crystal & space group & method & averaged effective mass of the heavier carrier type with the HSE06 hybrid functional [m0] \\
\hline
orthorhombic Ca4LiNaSb2O2 & #25 & HSE06 hybrid DFT & 0.35 \\